Calculated properties

## KMgIrCl6 (P312)
PBEsol results
energy of formation: -1.34 eV per atom

## HfZr3SnO10 (R3m)
PBEsol results
hole mass (harmonic mean over directions): 0.865 m_e